DFT results

SrAgSi (space group P63/mmc) by rev-vdW-DF2 => average DOS within approximately ±0.4 eV of the Fermi level 0.703 states/eV per atom
Hf3Zr2Ti2N7 (space group C2/m), (100) surface, 9.8 Å film by PBEsol => surface energy per unit area 2.18 J m⁻²
MgCr3VS8 (space group #160) by TM => maximum atom-resolved spin moment 2.806 Bohr magnetons
(110) Co2Ni3As2 surface (space group #72), 10.0 Å thick by LDA (remark: doubtful: it includes the strain energy of another functional's geometry) => surface energy per unit area 1.88 J m⁻²
Ca2Ir4ZnSi3 (space group #115), As_Si (4-fold site), 1 in every 9 substituted by r2SCAN => average DOS within approximately ±0.4 eV of the Fermi level 0.343 states/eV per atom
(100) Ir5Rh4 surface (space group #139), 12.1 Å thick by HSE06 (remark: doubtful: it includes the strain energy of another functional's geometry) => surface energy per unit area 2.85 J m⁻²
In2NP (space group #156), Si_In (site 2 of 6), 1 in every 18 substituted by N12 => calculated electronic gap between occupied and empty levels 0.000 eV
chalcopyrite silver aluminium sulfide (space group #122), Re_Ag, 1 in every 8 substituted by r2SCAN => substitution energy 4.59 eV
PdTl2Br6 (space group #225) by r2SCAN => volume 30.3 Å^3/atom
TaW3Se5Te3 (space group #6), neutral Ta_W (next to 3 Se and 3 Te), periodic cell with 24 atoms by r²SCAN+rVV10 => mean outward relaxation of the nearest neighbours around the defect 0.038 Å, largest displacement magnitude among host-lattice atoms 0.100 Å
cubic BaFeO3, Sb_Fe, 1 in every 7 substituted by HSE06 => average DOS within approximately ±0.4 eV of the Fermi level 0.083 states/eV per atom, spin polarisation near the Fermi level 99.80 %, net spin magnetic moment per cell 25 Bohr magnetons, maximum atom-resolved spin moment 3.696 Bohr magnetons
NaMgSb (space group P4/nmm), Cd substituting for Na, 6.25% Cd by PBEsol (remark: doubtful: the moment doesn't fit the electron count, so bands are partly filled on this k-mesh) => net spin magnetic moment per cell 0.748 Bohr magnetons, maximum atom-resolved spin moment 0.116 Bohr magnetons